First-principles data

Compound; Symmetry; Case; Functional; Result
Ge2 Ti1 Zr2; #127; -; PET-MAD-S 1.6 (machine-learned potential); formation energy from the elements -0.9 eV per atom
B2 C1 Pt2 Y1; #139; neutral carbon monovacancy (V_C), simulation box of 30 atoms; hybrid DFT (HSE06); density of electronic states g(E) within roughly 0.4 eV on either side of the Fermi level 0.252 states/eV per atom
Br2 H1 K1; #194; (11-20) surface, 7.7 Å thick; hybrid DFT (HSE06); calculated E_gap 5.4 eV
Pt1 S8 Sn3; #166; atomically thin sheet, 2 ML; MACE-MPA-0+D3(BJ) (machine-learned potential); cleavage energy Ecl 0.4 J m-2